Calculated properties

| Crystal | System | Functional | Remark | Imaginary frequency of the transition state (magnitude, rigid slab) [1/cm] | net charge on the adsorbate at the saddle point (Bader partitioning) [e] | Zero-point vibrational energy correction to the forward reaction barrier [eV] |
|---|---|---|---|---|---|---|
| elementary step Rh(CH2CHCH2)3* → Rh(CH2CHCH2)2(CH2CHCH)* + H* on H-covered Rh(111) with 5.1 preadsorbed H atoms per nm² | surface cell area 1.57 nm² | rev-vdW-DF2 | the barrier may be far too high, as the path may not begin at the reactant's lowest pose; the barrier may be too low, as DFT didn't follow the whole path | 299 | 0.19 | -0.04 |